With HSE, we obtain for Y3ScO6 (space group No. 148) (at p = 4 GPa) a computed smallest direct gap of 6.350 eV.